## Ni9Pb2Ge (space group P-3m1)
PBEsol results
transverse speed of sound in a polycrystal: 2.540 km/s
elastic Debye temperature: 365.4 K

## Ta$_{4}$Nb$_{2}$MoWCo$_{4}$ (space group No. 38)
MACE-MPA-0 (machine-learned potential) results
transverse speed of sound in a polycrystal: 2.451 km/s
elastic Debye temperature: 331.8 K

## Pd$_{5}$Au$_{3}$ (space group No. 65)
PBEsol results
transverse speed of sound in a polycrystal: 1.805 km/s
elastic Debye temperature: 243.8 K

## Sc$_{3}$RuGa$_{2}$AlZn$_{2}$ (space group No. 38)
r2SCAN results
transverse speed of sound in a polycrystal: 2.791 km/s
elastic Debye temperature: 358.5 K

## IrPt$_{4}$Ni$_{5}$ (space group No. 123)
PBEsol results
transverse speed of sound in a polycrystal: 2.613 km/s
elastic Debye temperature: 373.1 K

## GaAl$_{3}$SbPAs$_{2}$ (space group No. 38)
PBEsol+D3 results
transverse speed of sound in a polycrystal: 3.068 km/s
elastic Debye temperature: 355.9 K

## MgZn$_{3}$Hf$_{4}$N$_{8}$ (space group No. 5)
SevenNet-0+D3(BJ) (machine-learned potential) results
transverse speed of sound in a polycrystal: 2.599 km/s
elastic Debye temperature: 363.2 K

## Li$_{4}$Ba$_{4}$Bi$_{3}$Sb (space group No. 107)
SevenNet-0 (machine-learned potential) results
transverse speed of sound in a polycrystal: 1.662 km/s
elastic Debye temperature: 173.5 K

## ordered ScSi$_{1.5}$Ge$_{1.5}$ (space group No. 12)
PBEsol results
transverse speed of sound in a polycrystal: 3.690 km/s
elastic Debye temperature: 472.6 K

## GaAl$_{3}$AsP$_{2}$Bi (space group No. 8)
r2SCAN results
transverse speed of sound in a polycrystal: 3.103 km/s
elastic Debye temperature: 357.7 K

## MnFe2PtNi2 (space group P4mm)
PBEsol results
remark: not the ground state
transverse speed of sound in a polycrystal: 2.884 km/s
elastic Debye temperature: 418.4 K

## MnCoRh$_{2}$Al$_{4}$ (space group No. 107)
MACE-MPA-0 (machine-learned potential) results
transverse speed of sound in a polycrystal: 3.633 km/s
elastic Debye temperature: 511.0 K